Simulation summary

hybrid DFT (HSE06) gives the In$_{Hf}$-F$_{O}$ associate in baddeleyite-type hafnium oxide (charge -1, spin 1/2, on the O site with 3 Hf at a mean 2.08 Å, about C1 symmetry, nucleus: O with 3 Hf at 2.07 to 2.19 Å and 1 In at 2.41 Å, 2.41 Å from the atom with the most spin) (remark: this charge is never the stable one) a ¹⁷O principal hyperfine coupling constant (smallest in magnitude) of -74.0 MHz, an oxygen-17 hyperfine interaction tensor eigenvalue with the middle absolute value of -74.7 MHz, a ¹⁷O principal hyperfine coupling constant (largest in magnitude) of -84.6 MHz and a core contribution to the ¹⁷O Fermi contact term of 1.15 MHz.

hybrid DFT (HSE06) gives the Zn$_{Ga}$-Fe$_{Ga}$ associate in monoclinic gallium oxide (charge +1, spin 3/2, on the Ga site with 4 O at a mean 1.84 Å and the Ga site with 6 O at a mean 2.00 Å, about C1 symmetry, nucleus: O with 1 Fe at 1.90 Å and 3 Ga at 1.92 to 2.17 Å, 1.9 Å from the atom with the most spin) (remark: the ground state is unsure) a ¹⁷O principal hyperfine coupling constant (smallest in magnitude) of -6.54 MHz, an oxygen-17 hyperfine interaction tensor eigenvalue with the middle absolute value of -7.78 MHz, a ¹⁷O principal hyperfine coupling constant (largest in magnitude) of 7.87 MHz and a core contribution to the ¹⁷O Fermi contact term of -3.66 MHz.